Calculated properties

| Crystal | Case | Method | Remark | Result |
|---|---|---|---|---|
| 2D PbGeS2 (SnS prototype), top Ge+S, bottom Pb+S | lowest-energy structure from a 2×2 supercell search, polar-phase lattice, space group P1 | r2SCAN+rVV10 | not checked against measurements; only roughly relaxed, and may have returned to the polar or another known form | E − E_polar -17.00 meV per 4-atom cell; size of the electrostatic potential jump across it 1.43 V; thickness measured from the bottom atomic plane to the top atomic plane 2.81 angstrom |
| SnS-structured monolayer SiGeSeTe with Si and Se uppermost and Ge and Te lowermost | paraelectric reference structure, lattice constants of the ferroelectric phase | r2SCAN+rVV10 | not checked against measurements; the gap closes away from the polar form, so it's sensitive to the k-mesh | E − E_polar 603.99 meV per 4-atom cell |
| SnS-type monolayer of Ge2SSe (Ge and S above, Ge and Se below) | undistorted form, lattice and atoms fully relaxed | LDA | not checked against measurements | E − E_polar 38.88 meV per 4-atom cell |
| 2D PbSnS2 (SnS prototype), top Sn+S, bottom Pb+S | paraelectric reference structure, lattice constants of the ferroelectric phase | r2SCAN+rVV10 | not checked against measurements | E − E_polar 36.00 meV per 4-atom cell |
| SnS-structured monolayer PbSnSSe with Sn and S uppermost and Pb and Se lowermost | undistorted form, lattice and atoms fully relaxed | GGA-PBEsol | not checked against measurements | E − E_polar 27.11 meV per 4-atom cell |
| SnS-type monolayer of Si2SSe (Si and S above, Si and Se below) | undistorted form, lattice and atoms fully relaxed | LDA | not checked against measurements; the gap closes away from the polar form, so it's sensitive to the k-mesh; the gap closes, so it's sensitive to the k-mesh | E − E_polar 75.86 meV per 4-atom cell |